Calculated properties

r2SCAN meta-GGA run on monoclinic Ni₃AgSn₂Sb [Cm], -3% biaxial strain in the (100) plane finished: lattice constant a = 12.48 Å, lattice constant b = 4.000 Å, lattice constant c = 4.901 Å, density = 9.016 g/cm³, mean distance to the nearest neighbour = 2.511 Å, shortest distance from Ni to its first shell of neighbours = 2.461 Å
r2SCAN meta-GGA run on rhombohedral VHfCN [R3m] finished: lattice constant a = 3.096 Å, lattice constant c = 15.04 Å, density = 10.19 g/cm³, mean distance to the nearest neighbour = 2.152 Å